Calculated properties

rev-vdW-DF2 gives KH2I in P21/m, monoclinic a volume of 30.6 Å³/atom. rVV10 predicts that V2Pt2S6TeSe in P1 (spins ferromagnetic) has a volume of 20.4 Å³/atom. r²SCAN gives Cs2GeClBr3 in Immm a volume of 37.6 Å³/atom. PBEsol predicts that BaScSnF in P4/nmm, tetragonal has a volume of 26.7 Å³/atom. PET-OMat-S (machine-learned potential) predicts that LaPd4Ga in Cmmm, orthorhombic has a volume of 18.6 Å³/atom. CHGNet 0.3.0 (machine-learned potential) gives NpPd2Si2 in I4/mmm, tetragonal (+2.4% isotropic strain within the (110) plane) (remark: not the ground state) a volume of 17.3 Å³/atom. PBEsol predicts that SrCaLa2CoTe2O12 in R3 has a volume of 12.7 Å³/atom. SevenNet-l3i5 (machine-learned potential) gives VWMoMn in P42/mmc, tetragonal a volume of 13.9 Å³/atom.